Computed values

* barium cadmium phosphide (Ba₃Cd₂P₄) in C2/m: PET-OMat-S (machine-learned potential) atomic volume 27.2 Å³/atom
* Ag-Cu-Bi compound AgCuBi in I4/mmm, uniaxial strain ∥ [100]: +2.4%: PBEsol atomic volume 19.6 Å³/atom